First-principles data

compound; system; functional; remark; quadrupole coupling C_Q of ¹⁷O [MHz]; field-gradient asymmetry η
a-InGaZnO₄ (low density, 5.24 g/cc); "O atom (bonded to 2 In and 2 Zn; 3.51 Å from the defect) at interstitial H (charge -1; as a hydroxyl; nearest metals In at 2.6 Å, Zn at 2.6 Å, Ga at 3.0 Å, Ga at 3.0 Å and Ga at 3.1 Å)"; r²SCAN; "such values missed their lab check; a learned potential made the glass; metals trap two of the electrons, and in HSE06 such forms are almost never as stable as charge +1"; -1.78; 0.86